{"formula": "decomposition of adsorbed CH₃C(O)₂CHC(CH₃)O to adsorbed CH₃C(CH)O and adsorbed CH₃C(O)O on the Ru(0001) surface", "xc": "RPBE//rev-vdW-DF2", "remark": "not checked against measurements", "reaction energy relative to isolated adsorbed species, without coadsorbate interactions [eV]": -1.66}
{"formula": "gaseous TaCl4(O2CH)", "case": "name: tetrachloro(formato)tantalum", "xc": "ωB97M-V//ωB97X-D3(BJ)", "weight of Ta-centered 5d orbitals in the relaxed anion's excess-electron orbital [%]": 69, "weight of Cl-centered 3p orbitals in the relaxed anion's excess-electron orbital [%]": 20, "weight of C-centered 2p orbitals in the relaxed anion's excess-electron orbital [%]": 5, "added-electron orbital character not attributable to occupied free-atom shells (geometry-optimized anion) [%]": 6, "r_rms of the extra electron's orbital in the relaxed anion [angstrom]": 1.7}
{"formula": "oxygen in-diffusion at Cu(111)", "case": "2.0 O atoms/nm², from the lowest-energy site within 2.15 Å below the surface to the lowest-energy site at a depth of 2.15–4.3 Å", "xc": "rev-vdW-DF2 + harmonic transition-state theory", "log₁₀ rate constant (s⁻¹) at 200 °C": 0.3, "log₁₀ rate constant (s⁻¹) at 300 °C": 2.5, "log₁₀ rate constant (s⁻¹) at 400 °C": 4.0}
{"formula": "β-Si₃N₄(0001) (6.0 NH₂/nm², 6.0 NH/nm²)", "case": "Si atom (in Cl2Si; bonded to 2 Cl, and to N of the surface) of the adsorbed product of the step N-SiCl3* + H → N-SiCl2* + HCl (earlier: SiCl4 binds at N-H and loses Cl as HCl), adsorbed at a surface density of 0.67 × 10¹⁴ per cm²", "xc": "r2SCAN on r2SCAN+rVV10 geometries", "remark": "the product may have lower forms", "atoms-in-molecules (AIM) charge on Si in the ground state [e]": 2.19, "ground-state local spin moment of Si [μB]": 0.27}
{"formula": "gaseous TeO2", "case": "name: tellurium dioxide", "xc": "ωB97M-V without VV10//ωB97X-D3(BJ)", "total dipole moment [D]": 4.24}
{"formula": "Mo(110), with half a layer of O in threefold hollows (2×1)", "case": "surface Mo atom (bonded to O and 10 Mo, and to Cl of the adsorbate; 1.1 Å below the adsorbate-free surface's top heavy atom) beside reacted HCl (split into Cl (on Mo) and H (on Mo)), coverage 0.89 per nm²", "xc": "r2SCAN ΔSCF on r2SCAN+rVV10 geometries", "remark": "other products may be lower", "Mo 3d5/2 core-electron binding energy (CEBE) from EF on a scale anchored to one measured line [eV]": 228.11, "Mo 3d5/2 relative binding energy (substrate line set to zero) [eV]": 0.22, "Mo 3d5/2 BE shift from the substrate line (initial-state part only) [eV]": 0.36, "ΔBE_final(Mo 3d5/2) vs. substrate peak [eV]": -0.14}
{"formula": "cubic ZnSe", "case": "Co replacing Zn", "xc": "r2SCAN with HSE06 band edges", "remark": "a further charge may be stable; this method missed its lab check", "maximum stable charge state, q_max [e]": 0.00, "lowest thermodynamically stable charge state [e]": -1}
{"formula": "gas-phase reaction SiCl3OCH(CH2N(CH3)2)(CH3) → CH3CHCHN(CH3)CH3 + SiCl3OH", "xc": "PBE0-D3(BJ)", "remark": "the same calculation in ωB97M-V missed its lab check on main-group barriers", "activation enthalpy at 298 K (one step) [kJ/mol]": 223.7, "activation entropy at 298 K and 1 bar (one step) [J/(mol K)]": 26}
{"formula": "adsorbate-free α-Al₂O₃(0001)", "case": "ordered monolayer of the carboxylic acid C13H23F3O2 (R-COOH → RCOO* + H*, R = 12,12,12-trifluorododecyl, H* on a surface anion)", "xc": "optB88-vdW on rev-vdW-DF2 geometries", "remark": "not checked against measurements; a small difference, which magnifies errors; at one density or more, includes a rearrangement of the surface; at one density or more, a surface atom has sunk, which raises the work function, and another form may be as low", "ΔE per added molecule (3.41 → 3.83 molecules/nm², ΔE < 0 favorable) [eV]": -3.9}
{"formula": "clean InN(10-10)", "case": "reaction B(C2H5)3(g) → B(C2H5)2* + C2H5* (dissociative adsorption; B(C2H5)2 goes to the N atom and C2H5 to the In atom) at two bonded surface atoms (bare In and bare N), 1.61 nm² cell", "xc": "r2SCAN+rVV10", "zero-point vibrational energy (ZPVE) correction to the barrier height, measured from the adsorbed state [eV]": 0.01, "zero-point energy correction to the transition-state energy relative to the separated reactants [eV]": -0.02, "zero-point vibrational energy (ZPVE) correction to the adsorption energy of the reactant before it reacts [eV]": -0.03, "zero-point correction to ΔE_rxn, from the separated reactants to the product [eV]": 0.00}
{"formula": "InGaZnO4", "sg": "P2/m", "case": "vacancy of In, with its cations ordered, on the In site with 6 O neighbours at a mean 2.19 Å, net spin 2 μB at charge -1 and 1 μB at charge -2", "xc": "HSE", "remark": "one charge is never the lowest (negative U); such values missed their lab check", "effective phonon energy at charge -1, -1/-2 configuration coordinate [meV]": 27, "reorganisation energy λ for q = -2, starting at the q = -1 equilibrium geometry [eV]": 1.18, "Huang–Rhys S of the final charge state -2 after a vertical transition at the geometry of charge state -1": 32, "effective phonon energy at charge -2, -1/-2 configuration coordinate [meV]": 33}
{"formula": "fcc Al Σ5(210)[001] symmetric tilt grain boundary with substitutional Cd", "case": "1 Cd atom per 0.18 nm² of GB, loaded normal to the GB at 0 K, lateral dimensions fixed, 32-site bicrystal, minimum width 4.0 Å, GB spacing 15 Å, strain relative to the clean bicrystal length, tension positive", "xc": "RPBE", "remark": "not fully relaxed", "normal stress σn (ε = 15%) [GPa]": 3.1}
{"formula": "a-SiO₂ with a surface OH coverage of 4.1 per nm²", "case": "reaction Mo(CO)6 → Mo(CO)5* + CO at a full inhibitor layer of CF3COOH (bound by CF3COOH + OH* → C2O2F3* + H2O; 3.4 per nm²), less one molecule per cell,, at a gas pressure of 10 Pa, in a 1.45 nm² simulation cell", "xc": "transition-state theory on rev-vdW-DF2//r2SCAN+rVV10", "remark": "not checked against measurements; one patch of a glass that a learned potential made; the slab has a lower form; with estimated vibrations", "log10 of the site-normalized net reaction rate in s⁻¹ at 150 °C, with competing channels neglected": -12.7, "log10 of the site-normalized net reaction rate in s⁻¹ at 250 °C, with competing channels neglected": -10.3, "log10 of the site-normalized net reaction rate in s⁻¹ at 350 °C, with competing channels neglected": -8.7}
{"formula": "W(110) (clean surface)", "case": "MoCl5 adsorbed on a full inhibitor layer of isopropanol (bound by iPrOH → C3H7O* + ½ H2; 4.0 per nm²), 1.48 nm² supercell", "xc": "r2SCAN+rVV10", "remark": "not checked against measurements; the inhibitors move aside, over an unknown barrier", "molecular adsorption energy (negative if bound) [eV]": -4.99}
{"formula": "adsorbate-free (111) surface of CoSi₂ with Si/Co/Si as its top three atomic layers", "case": "surface Si atom (bonded to 3 Co and 2 Si, and to Ta of the adsorbate; 0.1 Å above the adsorbate-free surface's top heavy atom) beside reacted Ta(NMe2)5 (split into C8H24N4Ta (on Co and Si) and C2H6N (on Si)), adsorbed at a surface density of 0.91 × 10¹⁴ per cm²", "xc": "r2SCAN ΔSCF on r2SCAN+rVV10 geometries", "remark": "its lab check passed, but had no case like this; other products may be lower", "Si 2p3/2 core-electron binding energy (CEBE) from EF on a scale anchored to one measured line [eV]": 98.71, "Si 2p3/2 relative binding energy (substrate line set to zero) [eV]": -0.67, "Si 2p3/2 BE shift from the substrate line (initial-state part only) [eV]": -0.44, "ΔBE_final(Si 2p3/2) vs. substrate peak [eV]": -0.23}
{"formula": "gaseous TiCl3(OCH2CF3)", "case": "name: trichloro(2,2,2-trifluoroethoxo)titanium", "xc": "ωB97M-V//ωB97X-D3(BJ)", "remark": "not checked against measurements", "IP_vert [eV]": 11.48, "AIE (cation rearranges) [eV]": 10.69, "vertical first electron affinity [eV]": 1.99, "EA (adiabatic) [eV]": 2.84, "vertical detachment energy (VDE) of the anion [eV]": 3.47}
{"formula": "HCHO* dissociation to HCO* + H* at the (211) surface of iridium", "xc": "harmonic transition-state theory on RPBE//rev-vdW-DF2", "200 °C forward rate constant, log10(k/s⁻¹)": 11.8, "300 °C forward rate constant, log10(k/s⁻¹)": 12.0, "400 °C forward rate constant, log10(k/s⁻¹)": 12.2, "log10 of the reverse rate coefficient in s⁻¹ per surface site at 300 °C, for unit coverages of the reacting species": 5.3, "reactive sticking coefficient at 300 °C (log10)": 0.0}
{"formula": "H interstitial (H_i) near the interface, m-ZrO₂(001) on a-SiO₂", "case": "site in a-SiO₂ at 0.9 Å from interface no. 1, bound to 1 O in the +1 state and to 1 Si in the -1 state", "xc": "HSE", "remark": "one site in one model; the H stays a proton, with its electrons on the stack's own atoms", "M_tot (spin) for charge state 0 [μB]": 1, "shortest bond distance from the H atom, to a neighbouring O, charge state 0 [angstrom]": 0.968, "IAO atomic charge of H for the defect in charge state 0 [e]": 0.43, "Hirshfeld spin population of the most spin-polarized atom, Zr, charge state 0 [μB]": 0.47}
{"formula": "Si(100)-(2×1), with one H on each dimer atom", "case": "Ga atom (in C2H6Ga; bonded to 2 C, and to Si of the surface) of reacted GaMe3 (split into C2H6Ga (on Si) and CH3 (on Si)), coverage 0.85 per nm²", "xc": "HSE06 ΔSCF on r2SCAN+rVV10 geometries", "remark": "not checked against measurements; other products may be lower", "XPS shift ΔEB of Ga 2p3/2 relative to Ga with 3 C neighbours in trimethylgallium vapour [eV]": -1.18}
{"formula": "c-BN", "case": "H interstitial, charge state -1", "xc": "HSE", "minimum hydrogen–boron separation r_min [angstrom]": 1.18, "H–B stretching force constant for the nearest B atom [eV/Å²]": 13.6, "H–B distance (2nd to 4th nearest B atoms) [angstrom]": 1.57, "bond-stretching force constant between hydrogen and each of its 2nd to 4th closest boron atoms [eV/Å²]": -0.4, "hydrogen–nitrogen distance for the 3 closest nitrogen neighbors [angstrom]": 1.86, "force constant k of the H–N stretch (3 nearest N atoms) [eV/Å²]": 7.6}
{"formula": "gaseous WCpH⁺", "case": "quartet, cation of: (cyclopentadienyl)hydridotungsten", "xc": "ωB97X-D3(BJ)", "ZPE correction [eV]": 2.472}
{"formula": "Si0.5Ge0.5(100)-(2×1), with one H on each dimer atom", "case": "etch step (*Ge)2(*GeH)Si(OH) + H2O(g) → (*Ge)2Si(OH)2 + *GeH2 (H2O breaking the Si-Ge dimer bond), at the Si that starts bonded to O at 1.66, Ge at 2.39, Ge at 2.39 and Ge at 2.46 Å, whose 2.46 Å bond breaks, 1.22 nm² cell", "xc": "transition-state theory on RPBE//r2SCAN+rVV10", "remark": "r2SCAN+rVV10 missed its lab check on barriers; one random arrangement of the alloy", "log10 reaction rate (s⁻¹ per free site, from gas, 1 Torr, 25 °C)": -19.8, "log10 reaction rate (s⁻¹ per free site, from gas, 1 Torr, 250 °C)": -10.4, "log10 reaction rate (s⁻¹ per free site, from gas, 1 Torr, 600 °C)": -5.2, "common logarithm of the rate coefficient in s⁻¹ for crossing the barrier from the adsorbed state at 25 °C": -11.8}
{"formula": "ferroelectric orthorhombic ZrO₂", "case": "Ba replacing Zr, at the chemical-potential limit giving the lowest formation energy, Δμ(Ba) = -5.69 eV, Δμ(Zr) = -8.99 eV (elemental references)", "xc": "r2SCAN with HSE06 band edges + a polaron self-interaction correction", "remark": "not converged with the cell's size; not checked against measurements", "E_f(q = -1, EF = E_VBM) [eV]": 6.53}
{"formula": "initially bare TiN(100), after adsorbing 8.4 H per nm²", "case": "reaction H(g) → H(surface), 0.71 nm² cell", "xc": "RPBE//r2SCAN+rVV10", "remark": "not checked against measurements; a rebuilt layer, which a real surface needn't reach", "avg. reaction energy, zero to current coverage [eV]": -2.17}